Simulation summary

crystal & case & theory & remark & result \\
\hline
ZnO & N incorporated on the O sublattice neighboring a H interstitial, net spin 1 μB at charge +1 and 0 μB at charge 0, in a metastable form at charge +1 & HISS & such values missed their lab check & relaxation energy (charge +1, from the geometry of charge 0) 1.04 eV; relaxation energy (charge 0, from the geometry of charge +1) 1.49 eV \\
alpha-cristobalite SiO2 (101) surface carrying 4.9 × 10¹⁴ single silanols/cm² & band of the Si-O stretch of OH bonded to Si (mixed with the motion of the slab's own bonds; 3 modes per cell) at the reacting site after the step O-H* + HfI4 → O-HfI3* + HI, 1.6 nm² cell & r2SCAN+rVV10 & the product may have lower forms & mean length of the stretching bonds 1.621 Å; Cartesian force constant between the bond's two atoms (along the bond) 27.4 eV/Å²; share of the named motion in the band 72 % \\
am-Ga2O3 & O atom (bonded to 3 Ga at 1.83 to 1.91 Å) (the 3rd highest in coupling of 5 such), defect-free, quenched sample 5 & DFT-r2SCAN & such values missed their lab check; a learned potential made the glass & quadrupole coupling C_Q of ¹⁷O 6.02 MHz; field-gradient asymmetry η 0.27 \\
β-Si3N4(0001) slab with 6.0 NH2 and 6.0 NH surface sites per nm² & reaction N-AlMe(OiPr)* + N2H4 → N-Al(OiPr)(NHNH2)* + CH4 (co-reactant's ligand exchange; following N-H* + AlMe2(OiPr) → N-AlMe(OiPr)* + CH4; the grafted Al is bonded to one N and two NH2 of the surface), 1.50 nm² cell & transition-state theory on r2SCAN+rVV10 & this method missed its lab check on barriers; a lower path may exist & log10 of the rate constant of crossing the barrier in s⁻¹ (from the adsorbed state, 300 °C) 3.1; log10 of the rate constant of crossing the barrier in s⁻¹ (from the adsorbed state, 400 °C) 4.6 \\
HfSSe (Se-Hf-S from the bottom) on HfSe2 bilayer as its top layer slides from the AbC AbC into the AbC BcA stacking & sites lettered from the bottom, anions in capitals, strained to a common lattice & rev-vdW-DF2 & not checked against measurements & lattice constant 3.703 Å; change in the electrostatic potential step (vacuum above minus below) -2.0 mV; switchable 2D polarization (half the magnitude of the change in the vertical dipole per area) 0.009 pC/m \\
amorphous phase of In-Ga-Zn-O with 5:1:3 cation stoichiometry & In atom (bonded to 5 O and 1 H; to 6 O without the defect; 1.84 Å from the defect) at an O vacancy holding one H (charge -1; as H on metal; the missing O was bonded to 4 In; nearest metals In at 1.7 Å, In at 1.8 Å, In at 2.2 Å, In at 2.4 Å and Zn at 3.2 Å) & HSE06 on r2SCAN geometries & such values missed their lab check, which had only other elements; a learned potential made the glass; it may ionize in a larger cell; metals trap two of the electrons, and in HSE06 such forms are almost never as stable as charge +1 & quadrupole coupling C_Q of ¹¹⁵In 237 MHz \\
Hf interstitial in a-InGaZnO4 & Fermi level at mid-gap & PBEsol on r2SCAN geometries & not checked against measurements; a learned potential made the glass; the cell was lower at charge +3, which isn't counted & most stable charge state 4 e \\
(CH3)3CNH2 adsorbed on the MeCp-precovered Ru(0001) surface (1.9 MeCp/nm²) & 1.59 nm² cell & r2SCAN+rVV10//rev-vdW-DF2 & the same calculation in rev-vdW-DF2 missed its lab check on clean surfaces; the clean surface's cell may differ in width & change in adsorption energy from the clean surface (positive if weaker) 0.38 eV \\